First-principles data

RPBE on r²SCAN geometries predicts that Ga on the Mo site in molybdenum monocarbide (P-6m2) (chemical potentials bounded by the elemental phases or spontaneous vacancy formation, competing compounds not considered) (remark: not checked against measurements) has a Ga impurity formation energy in the Mo-rich limit, referenced to bulk Ga of 4.11 eV and a Ga impurity formation energy in the C-rich limit, referenced to bulk Ga of 3.75 eV.

optB86b-vdW on r²SCAN geometries predicts that Bi on the Al site in rhodium aluminide (Pm-3m) (remark: not checked against measurements) has a Bi impurity formation energy, referenced to bulk Bi and bulk Al of 4.87 eV.